Calculated properties

## TiVZn$_6$ (space group #123), +1% [110] uniaxial strain
DFT-PBE results
lattice parameter along the a axis: 3.896 Å
c-axis lattice parameter: 7.682 Å
ρ$_{calc}$: 6.992 g/cm³
nearest-neighbor distance averaged over all atoms: 2.714 Å
shortest V–X distance (X in the first shell): 2.704 Å
longest V bond length in the first coordination shell: 2.767 Å

## TaNbO5 (space group Cm), -2.25% biaxial strain in the (001) plane, other dimensions held
DFT-PBE results
theoretical band gap: 3.01 eV

## AgMgAuSn (space group #216)
DFT-PBEsol results
lattice parameter along the a axis: 6.718 Å
ρ$_{calc}$: 9.811 g/cm³
nearest-neighbor distance averaged over all atoms: 2.909 Å
shortest Sn–X distance (X in the first shell): 2.909 Å
longest Sn bond length in the first coordination shell: 2.909 Å

## Sr$_2$HfTiO$_6$ (space group #123)
DFT-PBE results
lattice parameter along the a axis: 4.059 Å
c-axis lattice parameter: 8.049 Å
ρ$_{calc}$: 6.230 g/cm³
nearest-neighbor distance averaged over all atoms: 2.153 Å
minimum Ti–neighbor distance d$_{min}$: 1.934 Å

## V2O5 (space group I4/mmm)
DFT (LDA) results
remark: doubtful: it includes the strain energy of another functional's geometry
formation energy from the elements: -2.37 eV per atom
measured: V2O5 (Pmmn): formation enthalpy = -1551.3 kJ/mol (298 K)

## PdZn (space group #166)
DFT (LDA) results
ρ$_{calc}$: 10.35 g/cm³
nearest-neighbor distance averaged over all atoms: 2.572 Å
lattice parameter along the a axis: 2.831 Å
c-axis lattice parameter: 11.92 Å
mean Pd-site bond distance (CN = 12): 2.702 Å

## Cd$_2$SeTe (space group #156)
PET-OMat-S (machine-learned potential) results
formation energy from the elements: -0.53 eV per atom

## Ga$_2$SeS (space group #31), pressure: 2 GPa
DFT-PBE results
lattice parameter along the a axis: 3.759 Å
lattice parameter b: 4.717 Å
c-axis lattice parameter: 9.847 Å
ρ$_{calc}$: 4.764 g/cm³
nearest-neighbor distance averaged over all atoms: 2.384 Å
mean Ga-site bond distance (CN = 4): 2.441 Å

## BaCaTi$_2$O$_6$ (space group #123), (110)-plane biaxial strain: -1.2%
rigid-ion Morse (force field) results
mean atomic volume: 11.9 Å^3/atom

## Sb$_2$Si$_2$O$_7$ (space group #227)
DFT-PBEsol results
formation energy from the elements: -1.91 eV per atom

## half-Heusler LiZnP
DFT-PBEsol results
lowest zone-center optical phonon frequency (negative if imaginary): 236.0 cm-1

## Mg$_4$STe$_3$ (space group #115), (001)-plane biaxial strain: -0.75%
DFT-PBE results
lattice parameter along the a axis: 4.445 Å
c-axis lattice parameter: 12.56 Å
ρ$_{calc}$: 3.426 g/cm³
nearest-neighbor distance averaged over all atoms: 2.694 Å
shortest S–X distance (X in the first shell): 2.534 Å
longest S bond length in the first coordination shell: 2.534 Å